DFT results

formula & symmetry & method & density of electronic states at ε_F [per eV per atom] \\
\hline
Dy3InC & Pm-3m & r²SCAN & 0.078 \\